DFT results

- ScP3O9 in Cc, neutral P vacancy, site 4a at 0.25 0.31 0.26, P-rich: r2SCAN formation energy 11.39 eV
- Fe2Al3Si in Fd-3m, #227, neutral Fe vacancy (V_{Fe}), Fe-rich: r2SCAN formation energy 0.92 eV
- FeB-type ZrSi, neutral Zr vacancy (V_{Zr}), Zr-rich: r2SCAN formation energy 4.04 eV
- Y3Ag3Ga8 in Immm, #71, neutral Ag vacancy (V_{Ag}), site 4h at 0 0.2 0.5, Ag-rich: r2SCAN formation energy 0.37 eV
- La2N2Te in C2/c, #15, neutral La vacancy (V_{La}), La-rich: r2SCAN formation energy 4.48 eV
- WO3 in P21/c, neutral O vacancy, site 4e at 0.25 0.18 0.49, O-rich: r2SCAN formation energy 3.79 eV
- CaCu3Ir4O12 in Im-3, #204, neutral Ca vacancy (V_{Ca}), Ca-rich: r2SCAN formation energy 6.28 eV
- beta′-As2Te3 in P21/m, neutral Te vacancy, site 2e at 0.77 0.25 0.35, Te-rich: r2SCAN+rVV10 formation energy 0.95 eV
- RuGa3 in P4_2/mnm, #136, neutral Ga vacancy (V_{Ga}), site 4c at 0 0.5 0, Ga-rich: r2SCAN formation energy 2.79 eV
- suredaite (PbSnS3), neutral Sn vacancy (V_{Sn}), Sn-rich: r2SCAN+rVV10 formation energy 3.38 eV
- Ni2In-type Zr2Al, neutral Al vacancy (V_{Al}), Al-rich: r2SCAN formation energy 3.20 eV
- Gd2ZnO4 in C2/m, #12, neutral O vacancy (V_{O}), site 4i at 0.3 0 0.93, O-rich: r2SCAN formation energy 4.57 eV
- perovskite YVO3 in Pnma, #62, neutral Y vacancy (Vac_{Y}), Y-rich: r2SCAN+U formation energy 7.06 eV
- NiPtF6 in R-3, #148, neutral F vacancy (V_{F}), F-rich: r2SCAN+U formation energy 3.67 eV
- Mn2CoGa in Imm2, #44, neutral Ga vacancy (V_{Ga}), Ga-rich: r2SCAN (remark: ends as Co on Ga's site beside a vacancy of Co) formation energy 1.80 eV
- Li4GeO4 in Cmcm, #63, neutral Ge vacancy (V_{Ge}), Ge-rich: r2SCAN formation energy 9.98 eV
- SnGe2Si in I-42d, #122, neutral Ge vacancy (V_{Ge}), Ge-rich: r2SCAN formation energy 2.98 eV
- W3Mo in Immm, #71, neutral Mo vacancy (V_{Mo}), Mo-rich: r2SCAN formation energy 3.58 eV
- Y2Rh4GaSi3 in P-4m2, neutral Ga vacancy, Ga-rich: r2SCAN formation energy 0.26 eV
- Cs5U2S4ICl8 in Immm, neutral Cl vacancy, site 8l at 0 0.24 0.14, Cl-rich: r2SCAN+rVV10 formation energy 3.27 eV
- Cu2MgSiTe4 in I-42m, neutral Cu vacancy, Cu-rich: r2SCAN+rVV10 formation energy 0.17 eV
- LaPrMgPb in F-43m, neutral Pr vacancy, Pr-rich: r2SCAN formation energy 1.17 eV
- Zr5Ti7O24 in Pc, neutral Ti vacancy, site 2a at 0.47 0.08 0.49, Ti-rich: r2SCAN formation energy 13.81 eV
- Hf2O(PO4)2 in Cmce, #64, neutral Hf vacancy (V_{Hf}), Hf-rich: r2SCAN formation energy 16.39 eV
- RhAs2 in P21/c, neutral Rh vacancy, Rh-rich: r2SCAN formation energy 4.39 eV
- Ti3VN4 in Cmmm, #65, neutral N vacancy (Vac_{N}), site 4h at 0.25 0 0.5, N-rich: r2SCAN formation energy 2.87 eV
- Ba3Si2B6O16 in P-1, neutral Ba vacancy, site 1a at 0 0 0, Ba-rich: r2SCAN formation energy 10.82 eV
- Ag2Mo2O7 in P-1, neutral O vacancy, site 2i at 0.37 0.99 0.22, O-rich: r2SCAN formation energy 3.51 eV
- SrMo2O5(SeO3)2 in P-1, neutral O vacancy, site 2i at 0.17 0.48 0.34, O-rich: r2SCAN+rVV10 formation energy 2.66 eV
- WC-type NbN in P-6m2, #187, neutral Nb vacancy (V_{Nb}), Nb-rich: r2SCAN formation energy 3.74 eV
- SrCu2O2 in I41/amd, neutral O vacancy, O-rich: r2SCAN formation energy 4.23 eV
- BaY2O4 in Pnma, #62, neutral O vacancy (V_{O}), site 4c at 0.38 0.25 0.52, O-rich: r2SCAN formation energy 7.01 eV